We ran HSE06 on r²SCAN+rVV10 geometries on an unsupported 5-cation-layer (101) slab cleaved from ferroelectric o-ZrO$_{2}$ (Pca21) (bulk polarization along c, pristine surfaces, named by the polarization of the unrelaxed slab) (remark: not checked against measurements; the film left that phase as it relaxed, and what it became depends on the search; the k-mesh can miss a band edge) and found that its IE (positive polar face) is 7.34 eV, its ionization potential of the negatively polarized surface is 7.34 eV, its E$_{ea}$ (positively polarised face) is 2.13 eV, its χ (P⁻ surface) is 2.13 eV and its calculated energy band gap (counting any surface states) is 5.21 eV.

We ran scalar-relativistic r²SCAN on an isolated pair of neutral K and Ru atoms (lowest electronic state found, the interaction energy over the bare nuclei's repulsion) (remark: not checked against measurements) and found that its V(r)/[Z₁Z₂e²/(4πε₀r)] at a separation of 2 Å is 0.000127, its V(r)/[Z₁Z₂e²/(4πε₀r)] at a separation of 2.2 Å is 7.91e-06, its V(r)/[Z₁Z₂e²/(4πε₀r)] at a separation of 2.4 Å is -8.7e-05 and its V(r)/[Z₁Z₂e²/(4πε₀r)] at a separation of 2.6 Å is -0.000180.

We ran B2GP-PLYP-D3(BJ)//ωB97X-D3(BJ) on the gas-phase dissociative ionization e⁻ + CuF(dmap) → CuF + dmap⁺ (rearranged) + 2 e⁻ (dmap: 1-dimethylamino-2-propoxo) (remark: not checked against measurements) and found that its 0 K thermochemical threshold energy is 7.72 eV.

We ran r²SCAN with semicore states on an O atom (bonded to 2 In and 2 Ga at 1.82 to 2.26 Å) in amorphous In-Ga-Zn oxide (In:Ga:Zn = 2:2:1) (defect-free, quenched sample 5) (remark: such values missed their lab check; a learned potential made the glass) and found that its ¹⁷O quadrupolar coupling constant C_Q is -2.95 MHz.

When F$_{2}$ adsorbate on a bare β-Ga$_{2}$O$_{3}$(010) slab (coverage 0.73 per nm², reacted: split into 2 × F (on Ga), 1 F-F bond opened) is calculated with r²SCAN+rVV10 (remark: the program warned about an electronic state; the gap nearly closes, so it's sensitive to the cell and method; the surface is metastable, as it has a lower form), the shortest adsorbate–surface F–Ga distance is 1.93 Å.

When an O atom (bonded to 3 Si at 1.69 to 1.75 Å; 4.0 Å from the defect's centre; 0.4 Å into the amorphous SiO2 from the interface) at an O vacancy (charge +2; 2.7 Å into the amorphous SiO2 from the interface) in a stack of SiO2 on Si3N4 is calculated with r²SCAN ΔSCF on HSE06 geometries (remark: atoms' shifts narrowly missed their lab check; one small model of the interface), the O 1s core-level shift with respect to the mean binding energy in the interior of a-SiO$_{2}$ without the defect is 2.88 eV.

When H$_{3}$PO$_{4}$-induced splitting of Sc(OH)$_{2}$(H$_{2}$O)-NHSc(OH)$_{2}$(H$_{2}$O) (ScN model cluster) at its Sc–N bond under aqueous conditions (explicit solvation by 3 further H2O, 1 mol dm⁻³ etchant, mechanism in which the metal first coordinates the new ligand) is calculated with PBE0-D3(BJ)/SMD//B3LYP-D4 (remark: this method missed its lab check; the change with temperature is unreliable; rough, as its top isn't a saddle; the metal has fewer neighbors than in many solids, so may react far more easily than its film; the metal may hold too few waters; ωB97M-V's barriers on metals are below measured ones; forms with a further bridge, which can be much lower, were left out), the per-bond log10 TST rate (rate in s⁻¹) for 1 M etchant at T = 80 °C is 5.2 and the per-bond log10 TST rate (rate in s⁻¹) for 1 M etchant at T = 160 °C is 6.9.

We ran LDA on aluminum-doped Hf$_{0.5}$Zr$_{0.5}$O$_{2}$ in the polar Pca2_1 phase, Al on 6.25% of cation sites with compensating V_O on 1.56% of O sites ((111) film, equibiaxial strain +1%, one SQS realization, cell contents Hf$_{15}$Zr$_{15}$Al$_{2}$O$_{63}$) (remark: not checked against measurements) and found that its calculated energy band gap (counting any defect levels) is 3.54 eV.

We ran transition-state theory on r²SCAN+rVV10 on a single Ir adatom at a B step (with a triangular microfacet), with Si in every second site of its edge, of Ir(111) (remark: this method missed its lab check on barriers; the adatom is metastable, as it's lower once it enters or rearranges the surface; the added element's arrangement is assumed) and found that its hopping rate per path along the step edge, at its foot, at 25 °C is 5.3e-12 s⁻¹, its hopping rate per path along the step edge, at its foot, at 100 °C is 3.2e-07 s⁻¹, its hopping rate per path along the step edge, at its foot, at 250 °C is 0.088 s⁻¹ and its hopping rate per path along the step edge, at its foot, at 400 °C is 92 s⁻¹.

We ran r²SCAN+rVV10 on the band of the bend of NH bonded to two Si (one mode per cell) at the reacting site before the step N-H* + SiH3(NiPr2) → N-SiH3* + HNiPr2 on β-Si3N4(0001) with 6.0 NH2 and 6.0 NH per nm² (1.5 nm² cell) (remark: such values missed their lab check in r2SCAN+rVV10) and found that its harmonic vibrational wavenumber ν̃ is 1214 1/cm and its harmonic wavenumber ν̃ of the deuterated analogue (D instead of H) is 1018 1/cm.

When an In atom (bonded to 4 O and 2 H; to 6 O without the defect; 2.07 Å from the defect) at an O vacancy holding two H (charge 0; as two H on metals; the missing O was bonded to 2 In and 2 Zn; nearest metals Zn at 2.0 Å, In at 2.1 Å, In at 2.2 Å, Zn at 2.5 Å and Zn at 3.4 Å) in amorphous multicomponent oxide with In, Ga and Zn cations in a mole ratio of 2:1:1 is calculated with r²SCAN (remark: such values missed their lab check, which had only other elements; a learned potential made the glass; the sign means little, as η is near 1), the C_Q(¹¹⁵In) is 293 MHz and the EFG tensor asymmetry is 0.96.

When wurtzite AlN doped with 8.33% Gd on the cation sites ((0001) film, ε$_{xx}$ = ε$_{yy}$ = -3%, single SQS cell (Al$_{44}$Gd$_{4}$N$_{48}$), single ferroelectric domain) is calculated with r²SCAN (remark: the same calculation in r2SCAN+rVV10 missed its lab check), the out-of-plane d$_{33}$,f of a substrate-clamped film is 2.49 pm/V.

We ran rev-vdW-DF2 on cyclo[CCHCH(O)CHCHCH]* → CHCCHCHCHCHO* on Ru(0001) (remark: not checked against measurements) and found that its energy of reaction with all species adsorbed separately is -0.62 eV.

When a pair of identically oriented InSe monolayers undergoing interlayer slip from AbbA BccB to AbbA CaaC stacking (biaxial strain of -1%, stacking sequence read from the bottom up, capital letters denote anions) is calculated with HSE06-D3(BJ) on r²SCAN+rVV10 geometries (remark: not checked against measurements), the change in the electrostatic potential rise from the vacuum below to the vacuum above is 6.9 mV and the switchable vertical polarization in 2D (half the absolute difference in areal dipole density between the two states) is 0.030 pC/m.

We ran DD-PBE0 + transition-state theory with r²SCAN prefactors on hydrogen–vacancy complex (one H in V_O) in low-density amorphous InGaZnO$_{4}$ with ρ = 4.75 g/cm³ (per-site values, averaged) (remark: a learned potential made the glass; not checked against measurements) and found that its common logarithm of the jump frequency in s⁻¹ for the lowest-barrier H migration step among metal cations, charge state +1, at 100 °C is -8.1, its common logarithm of the jump frequency in s⁻¹ for the lowest-barrier H migration step among metal cations, charge state +1, at 250 °C is -1.8 and its common logarithm of the jump frequency in s⁻¹ for the lowest-barrier H migration step among metal cations, charge state +1, at 400 °C is 1.7.

When wurtzite AlN with 12.5% In and 12.5% Y on the cation sublattice (cell and ions relaxed to zero stress, single Al$_{36}$In$_{6}$Y$_{6}$N$_{48}$ SQS cell) is calculated with r²SCAN+rVV10 (remark: the same calculation in HSE06 missed its lab check), the calculated energy band gap (counting any defect levels) is 3.10 eV.